Simulation summary

compound	case	method	remark	result
(101) surface of α-cristobalite SiO2 with 4.9 Q³ silanols/nm²	band of the O-H stretch of weakly hydrogen-bonded OH bonded to Hf and Si (one mode per cell) at the reacting site after the step O-HfCl3* + H2S → O-HfCl2(SH)* + HCl (earlier: HfCl4 binds at O-H and loses Cl as HCl), computational cell 1.6 nm² in area	rev-vdW-DF2	not checked against measurements; the product may have lower forms	infrared intensity I⊥ (per cell, field perpendicular to the surface plane) 0.0 km/mol
clean Si(111)-2×2 with adatoms	band of the umbrella of GeH3 bonded to Si (one mode per cell) at the reacting site after the step GeH4(g) → GeH3* + H* (at an adatom and the nearest rest atom (bare Si and bare Si)), computational cell 1.5 nm² in area	rev-vdW-DF2	not checked against measurements; the product may have lower forms	infrared intensity I⊥ (per cell, field perpendicular to the surface plane) 190 km/mol
(0001) face of beta-Si3N4 carrying 6.0 NH2 sites and 6.0 NH sites per nm²	band of the symmetric N-H stretch of weakly hydrogen-bonded NH2 bonded to Si (one mode per cell) at the reacting site after the step N-H* + SiMe2(NMe2)2 → N-SiMe(NMe2)2* + CH4, computational cell 1.5 nm² in area	DFT-PBEsol	not checked against measurements; the product may have lower forms	infrared intensity I⊥ (per cell, field perpendicular to the surface plane) 19 km/mol
OH-covered monoclinic HfO2(-111) (2.3 terminal OH nm⁻², 2.3 bridging OH nm⁻²)	band of the symmetric C-H stretch of CH2 bonded to C and Zn (one mode per cell) at the reacting site after the step O-H* + ZnEt2 → O-ZnEt* + C2H6, computational cell 1.3 nm² in area	r2SCAN+rVV10	not checked against measurements; the product may have lower forms	infrared intensity I⊥ (per cell, field perpendicular to the surface plane) 11 km/mol
(10-10) surface of AlN with one NH2 group bonded to each outermost aluminum and one hydrogen atom to each outermost nitrogen	band of the rock of NH2 bonded to Al (2 modes per cell) at the reacting site before the step N-H* + SiMe3(NMe2) → N-SiMe3* + HNMe2, computational cell 0.9 nm² in area	r2SCAN+rVV10	not checked against measurements; less sure, as it couples to atoms that were held	infrared intensity I⊥ (per cell, field perpendicular to the surface plane) 4.8 km/mol
hydroxylated (0001) surface of α-Al2O3 at a bridging OH coverage of 15.3 nm⁻²	band of the O-H stretch of weakly hydrogen-bonded OH bonded to two Al (mixed with the O-H stretch of hydrogen-bonded OH bonded to two Al; one mode per cell) at the reacting site after the step O-H* + SiMe3Cl → O-SiMe3* + HCl, computational cell 1.4 nm² in area	r2SCAN+rVV10	not checked against measurements; the product may have lower forms	infrared intensity I⊥ (per cell, field perpendicular to the surface plane) 120 km/mol
Ge(100)-(2×1), with one OH and one H on each dimer, and every OH on the same side of the row	band of the antisymmetric C-H stretch of CH3 bonded to N (the 3rd highest in wavenumber of 3 such; 4 modes per cell) at the reacting site after the step O-H* + Hf(NEtMe)4 → O-Hf(NEtMe)3* + HNEtMe, 1.3 nm² cell	DFT-PBEsol	not checked against measurements; the product may have lower forms; rough, from few k-points	in-plane infrared intensity Ix + Iy per cell 180 km/mol
GaN(0001) surface with 75% of the surface Ga sites terminated by NH2 and 25% by NH3	band of the rock of NH2 bonded to Ga (mixed with the rock of NH3 bonded to Ga; wag of NH2 bonded to Ga; the highest in wavenumber of 3 such; one mode per cell), computational cell 1.0 nm² in area	r2SCAN+rVV10	not checked against measurements; the slab has an unscreened polarization field	infrared intensity I⊥ (per cell, field perpendicular to the surface plane) 17 km/mol